DFT results

| formula | system | theory | result |
|---|---|---|---|
| antipolar orthorhombic (Pbca) ZrO2 with Mg on 3.12% of the cation sites and compensating vacancies on 1.56% of the O sites | clamped to the polar phase's (111) plane at +3% biaxial strain, in its own lowest orientation, one quasi-random Zr31MgO63 cell | r²SCAN+rVV10 | effective coordination number of Mg 5.6; mean interatomic distance from Mg to its bonded neighbors 2.161 Å; effective coordination number of Zr 6.6; mean interatomic distance from Zr to its bonded neighbors 2.164 Å; effective coordination number of O 3.4; mean interatomic distance from O to its bonded neighbors 2.164 Å |
| Hf0.5Zr0.5O2 (polar orthorhombic Pca2₁) doped with Mg on 3.12% of the cation sublattice and charge-balanced by vacancies on 1.56% of O sites | (111) film, equibiaxial strain -1%, one SQS realization, cell contents Zr16Hf15MgO63 | r²SCAN+rVV10 | effective coordination number of Mg 5.5; mean interatomic distance from Mg to its bonded neighbors 2.094 Å; effective coordination number of Hf 6.7; mean interatomic distance from Hf to its bonded neighbors 2.122 Å; effective coordination number of Zr 6.7; mean interatomic distance from Zr to its bonded neighbors 2.137 Å |